Calculated properties

1. PbCsClI2 in P4/mmm: MACE-MPA-0 (machine-learned potential) E_f -1.32 eV per atom
2. calcium hafnium lead carbide Ca3Hf3Pb2C2 in P-4m2: WC electronic density of states near the Fermi level (within about 0.2 eV) 0.551 states/eV per atom